First-principles data

## GeSSe, neutral Se-on-S antisite in a sheet, 48-atom cell
DFT (r2SCAN) results
remark: doubtful
electron affinity: 5.94 eV

## fcc Au (110) surface, 13.0 Å film
SevenNet-l3i5 (machine-learned potential) results
γ_surf: 0.95 J/m²
experiment: Au (Fm-3m): mean surface energy 1.4 J/m² (solid-vapor)